Computed values

crystal & symmetry & case & functional & remark & angle at the hydrogen atom between its bonds to C and Mg [°] \\
\hline
C & Fd-3m & Mg on C's site next to interstitial H, charge -1, Cs symmetry, atom: the defect's H, with 1 C and 1 Mg as neighbours & r²SCAN & may depend on the cell's size and k-points & 152 \\